First-principles data

formula, case, theory, shortest bond length d(Ru–O) between the Ru centre and the ligand [angstrom], longest bond length from Ru to the ligand's O [Å], length of the shortest Ru–OH₂ bond [angstrom], maximum Ru–O(water) bond length [angstrom]
uncharged aqueous species [Ru(HO2)3(H2O)3], "octahedral, doublet, ligand bound by 3 O, protonated at O ×3; ligand, in any protonation state: peroxide", B3LYP-D4/C-PCM with no outer waters, 1.929, 1.980, 2.122, 2.185